Simulation summary

1. NbGeO4 (I-4m2): PET-OMAD-S (machine-learned potential) V/N 12.2 A^3/atom